formula	case	method	remark	reaction threshold energy from thermochemistry at 0 K [eV]
gas-phase dissociative ionization e⁻ + TiCp2Cl2 → TiCp2Cl⁺ + Cl + 2 e⁻	-	ωB97M-V//ωB97X-D3(BJ)	not checked against measurements	9.86
the gas-phase dissociative ionization e⁻ + NiH(acac) → Ni(acac) + H⁺ + 2 e⁻	acac: acetylacetonato	PBE0-D3(BJ)//ωB97X-D3(BJ)	not checked against measurements	15.97
electron-induced heterolytic cleavage SiHI → SiH⁺ + I⁻ in the gas phase	-	ωB97M-V//ωB97X-D3(BJ)	not checked against measurements	7.79
gas-phase dissociative electron attachment e⁻ + ZnEt2(PMe3) → ZnEt(PMe3) + C2H5⁻	-	ωB97M-V//ωB97X-D3(BJ)	not checked against measurements	3.11
gas-phase ion-pair formation e⁻ + As(vinyl)2 → As(vinyl)⁻ + C2H3⁺ + e⁻	-	r2SCAN-D4//ωB97X-D3(BJ)	not checked against measurements	10.65
the gas-phase ion-pair formation e⁻ + TiH2F → TiH2⁺ (rearranged) + F⁻ + e⁻	-	ωB97M-V//ωB97X-D3(BJ)	not checked against measurements; unsure, as CCSD(T) disagrees; an electronic state is unsure	9.82
gas-phase dissociative ionization e⁻ + Ge(NMe2)2 → Ge(NMe2)⁺ + NMe2 + 2 e⁻	-	ωB97M-V//ωB97X-D3(BJ)	not checked against measurements	9.27
gas-phase dissociative ionization e⁻ + SiH3(OMe) → SiH2(OMe)⁺ + H + 2 e⁻	-	ωB97M-V//ωB97X-D3(BJ)	not checked against measurements	10.84
gas-phase ion-pair formation e⁻ + InH2(NEt2) → InH2⁻ + NEt2⁺ (rearranged) + e⁻	-	ωB97M-V//ωB97X-D3(BJ)	not checked against measurements	6.39
gas-phase dissociative ionization e⁻ + SnMe2I2 → SnMe2I + I⁺ + 2 e⁻	-	r2SCAN-D4//ωB97X-D3(BJ)	not checked against measurements	13.12
the gas-phase dissociative electron attachment e⁻ + Mo(NtBu)2(OH)2 → Mo(NtBu)(OH)2⁻ + NtBu	-	B2GP-PLYP-D3(BJ)//ωB97X-D3(BJ)	not checked against measurements	4.21
dissociative electron attachment to gas-phase CoF3 yielding CoF2⁻ + F	-	CCSD(T)//ωB97X-D3(BJ)	not checked against measurements; spin-contaminated	1.23
ionizing collision of an electron with a free IrI molecule yielding Ir + I⁺ + 2e	-	ωB97M-V//ωB97X-D3(BJ)	not checked against measurements; includes a large, rough spin-orbit shift	12.90
the gas-phase dissociative electron attachment e⁻ + CoBr3 → CoBr2⁻ + Br	-	PBE0-D3(BJ)//ωB97X-D3(BJ)	not checked against measurements	-1.06
I⁻ production by DEA to gas-phase NI2 with NI as the neutral fragment	-	CCSD(T)//ωB97X-D3(BJ)	not checked against measurements	-1.69
the gas-phase ion-pair formation e⁻ + SnCl3(NH2) → SnCl2(NH2)⁺ + Cl⁻ + e⁻	-	r2SCAN-D4//ωB97X-D3(BJ)	not checked against measurements	8.06